DFT results

Calculations on isopropoxodimethylaluminium adsorbed on a full inhibitor layer of butanethiol (bound by BuSH → C4H9* + S* + ½ H2; 2.7 per nm²), less one molecule per cell, on clean tungsten (110) surface (1.48 nm² cell) with r2SCAN+rVV10 yield a d(Al_ads–W_surf), shortest of 2.79 Å, a d(O_ads–W_surf), shortest of 2.10 Å, a height of the precursor Al atom above the topmost heavy atom of the undisturbed layer of -2.1 Å and a q_Bader of the adsorbed molecule of -0.09 e.